DFT results

(101) surface of α-cristobalite SiO2 with 4.9 Q³ silanols per nm², reaction B-O-H* + SiH3(NiPr2) → B-O-SiH3* + HNiPr2 (next cycle's ligand exchange; following O-H* + BCl3 → O-BCl2* + HCl and then O-BCl2* + H2O → O-BCl(OH)* + HCl and then O-BCl(OH)* + H2O → O-B(OH)2* + HCl; the grafted B is bonded to one O of the surface), slab area 1.63 nm² per cell by RPBE//r²SCAN+rVV10 (remark: r2SCAN+rVV10 missed its lab check on barriers) => energy barrier relative to the adsorbed reactants 0.25 eV, transition state energy ETS referenced to the non-interacting reactants 0.61 eV, reverse barrier from the adsorbed products 0.63 eV, overall ΔE‡ including the desorption step (greatest rise from any state to any that follows it) 0.61 eV